- monoclinic Ta4Mo2C5 (C2): r2SCAN calculated bandgap 0.00 eV
- (11-20) rhombohedral LuBiO3 surface (R3c), film thickness 8.8 Å: HSE06 calculated bandgap 3.56 eV
- Sc2ZnN (Cmcm), (001) surface, 4.4 Å film: HSE06 calculated bandgap 0.00 eV
- FeCo2Pt, thin (100)-oriented layer, thickness ≈ 7 Å, Mn substituted for the outermost Fe: HSE06 calculated bandgap 0.00 eV